First-principles data

## Ta48CrSi15 in P1
DFT (r2SCAN) results
bulk modulus: 214 GPa

## Cu3P (111) in I-43d, No. 220
DFT (r2SCAN) results
surface energy: 1.13 J/m2

## MnFe2HfSb(PO4)6 in P1, No. 1
r²SCAN+U results
bulk modulus: 97 GPa

## Ba3Lu3H2O6F in C2, No. 5
DFT (r2SCAN) results
density: 7.37 g/cm³
energy above competing phases: 12 meV/atom
cohesive energy: 5.82 eV/atom

## Mg3In2Cl8 in R-3m, No. 166
r²SCAN+rVV10 results
shear modulus: 9 GPa
Young's modulus: 22 GPa

## Sr2LaSbS2 in P-3m1, No. 164
r²SCAN+rVV10 results
shear modulus: 21 GPa
Young's modulus: 55 GPa

## Ta5MoTe4 in Cmmm, No. 65
r²SCAN+rVV10 results
energy of formation: -0.25 eV/atom

## Ta2NbCo3Si3 in Imm2, No. 44
DFT (r2SCAN) results
computed band gap: 1.36 eV

## ZrWMo (211) in Imma, No. 74
DFT (r2SCAN) results
work function: 3.87 eV

## MgZnBeF6 in Pna2_1, No. 33
hybrid DFT (HSE06) results
volume: 11.1 Å³/atom

## Th2CuAl in Amm2, No. 38
DFT (r2SCAN) results
remark: the magnetic order is undecided
net moment: 0.15 μB/atom

## AgCuSe in Cmcm, No. 63
DFT (r2SCAN) results
shear modulus: 15 GPa
Young's modulus: 40 GPa

## Sc2Ge2O7 in Fd-3m, No. 227, carriers: electrons
HSE06 with spin-orbit coupling where it matters, over all directions results
mean electron mass: 1.96 m_e

## Hg2Mo3I7Br in P-1, No. 2
hybrid DFT (HSE06) results
computed band gap: 2.31 eV

## LaSc(BO3)2 in P-1, No. 2
DFT (r2SCAN) results
volume: 11.6 Å³/atom

## TlY2Cl7 (001) in P2_1/c, No. 14
r²SCAN+rVV10 results
surface energy: 0.14 J/m2

## Rh3CuGa2 in P-3m1, No. 164, neutral Ga-site vacancy, under gallium-rich conditions
DFT (r2SCAN) results
defect formation energy: 3.59 eV

## Tl2ThTe3 in P21/m
r²SCAN+rVV10 results
density: 7.60 g/cm³
energy above competing phases: 19 meV/atom
cohesive energy: 4.00 eV/atom

## TiRu2OsAl2 in P-3m1
SCAN results
energy of formation: -0.84 eV/atom

## Na16Li4H2(CH3)(CN2)8(NH2) in P1
r²SCAN+rVV10 results
bulk modulus: 36 GPa

## BaPtGa in P-6m2, No. 187
DFT (r2SCAN) results
bulk modulus: 60 GPa

## CaSnN2 in R-3m, No. 166, Al dopant on a Sn site
the study of a defect (r²SCAN+rVV10, against HSE06's band edges, with one trapped carrier's self-interaction removed) results
defect's formation energy in mid-gap, under the growth that favours it: 1.41 eV

## Rb2LiAlF6 in Fm-3m, No. 225
DFT (r2SCAN) results
shear modulus: 18.1 GPa
Young's modulus: 48.6 GPa

## SrYSi2Te6 (0001) in R3, No. 146
r²SCAN+rVV10 results
surface energy: 0.14 J/m2

## KLiBa2Ge4Te in P-42m, No. 111
r²SCAN+rVV10 results
net moment: 0.00 μB/atom

## La3CoSi3I in R3m, No. 160
DFT (r2SCAN) results
largest atomic moment: 1.33 μB
magnetisation: 0.00 T
size of the spin polarisation at Fermi level: 0.00 %
lead of parallel spins over the best other order: -52.6 meV per magnetic atom

## NaLi2VSi4O12 in P2_1, No. 4
DFT (r2SCAN) results
volume: 11.1 Å³/atom

## Ti7SnNb4O26 in P2/m, No. 10
DFT (r2SCAN) results
energy of formation: -3.01 eV/atom

## CaNi4Ga6 in P-6m2, (10-10) surface
RPBE results
adsorption energy of H by RPBE: -0.43 eV

## α-LaB3O6
G0W0@r²SCAN (with r²SCAN's spin-orbit coupling added) results
computed least direct gap by G0W0 with spin-orbit coupling: 8.84 eV
computed excess of the least direct gap over the band gap by G0W0 with spin-orbit coupling: 0.05 eV

## ZnSnP2 in P-3m1, (0001) surface
DFT (r2SCAN) results
work function: 5.97 eV

## cubic BaTiO3 in Pm-3m
r²SCAN+rVV10 results
shear modulus: 122 GPa
Young's modulus: 301 GPa
lab value: Young's modulus = 120 GPa (cubic, ceramic, above Tc); BaTiO3 (tetragonal, P4mm): shear modulus = 67 GPa (polycrystal, 293 K, isotropic average from single-crystal data)